{"compound": "gas-phase dissociative ionization e⁻ + SnEtCl → SnCl⁺ + C2H5 + 2 e⁻", "method": "B2GP-PLYP-D3(BJ)//ωB97X-D3(BJ)", "remark": "not checked against measurements", "thermochemical threshold energy at 0 K [eV]": 9.28}
{"compound": "the gas-phase ion-pair formation e⁻ + TiF4(py) → TiF3(py)⁺ + F⁻ + e⁻", "system": "py: pyridine", "method": "ωB97M-V//ωB97X-D3(BJ)", "remark": "not checked against measurements", "thermochemical threshold energy at 0 K [eV]": 8.61}
{"compound": "gas-phase dissociative ionization e⁻ + GaMe(NH3) → Ga(NH3) + CH3⁺ + 2 e⁻", "method": "ωB97M-V//ωB97X-D3(BJ)", "remark": "not checked against measurements", "thermochemical threshold energy at 0 K [eV]": 12.38}
{"compound": "gas-phase dissociative ionization e⁻ + BCl3(SMe2) → BCl3⁺ + Me2S + 2 e⁻", "method": "PBE0-D3(BJ)//ωB97X-D3(BJ)", "remark": "not checked against measurements", "thermochemical threshold energy at 0 K [eV]": 11.98}
{"compound": "the gas-phase dissociative ionization e⁻ + ZnCl2(NHMe2) → ZnCl2⁺ + HNMe2 + 2 e⁻", "method": "PBE0-D3(BJ)//ωB97X-D3(BJ)", "remark": "not checked against measurements", "thermochemical threshold energy at 0 K [eV]": 12.50}
{"compound": "gas-phase dissociative ionization e⁻ + BH3(NHMe2) → BH2(NHMe2)⁺ + H + 2 e⁻", "method": "B2GP-PLYP-D3(BJ)//ωB97X-D3(BJ)", "remark": "not checked against measurements", "thermochemical threshold energy at 0 K [eV]": 9.42}
{"compound": "gas-phase dissociative ionization e⁻ + Y(OMe)2 → Y(OMe) + OCH3⁺ (rearranged) + 2 e⁻", "method": "B2GP-PLYP-D3(BJ)//ωB97X-D3(BJ)", "remark": "not checked against measurements", "thermochemical threshold energy at 0 K [eV]": 11.61}
{"compound": "Ru⁻ + O2CH channel in DEA to Ru(O2CH) in the gas phase", "method": "B2GP-PLYP-D3(BJ)//ωB97X-D3(BJ)", "remark": "not checked against measurements; an atom's spin-orbit lowering may be too small", "thermochemical threshold energy at 0 K [eV]": 3.03}
{"compound": "electron-impact cracking of SiH2I gas to SiHI⁺ + H + 2e⁻", "method": "CCSD(T)//ωB97X-D3(BJ)", "remark": "not checked against measurements", "thermochemical threshold energy at 0 K [eV]": 11.26}
{"compound": "the gas-phase dissociative ionization e⁻ + Al(SH)2 → Al(SH)⁺ + SH + 2 e⁻", "method": "CCSD(T)//ωB97X-D3(BJ)", "remark": "not checked against measurements", "thermochemical threshold energy at 0 K [eV]": 10.84}
{"compound": "gas-phase ion-pair formation e⁻ + GaMe2(nPr) → GaMe(nPr)⁺ + CH3⁻ + e⁻", "method": "PBE0-D3(BJ)//ωB97X-D3(BJ)", "remark": "not checked against measurements", "thermochemical threshold energy at 0 K [eV]": 8.92}
{"compound": "gas-phase dissociative ionization e⁻ + BH3(PMe3) → BH3⁺ + PMe3 + 2 e⁻", "method": "ωB97M-V//ωB97X-D3(BJ)", "remark": "not checked against measurements", "thermochemical threshold energy at 0 K [eV]": 13.50}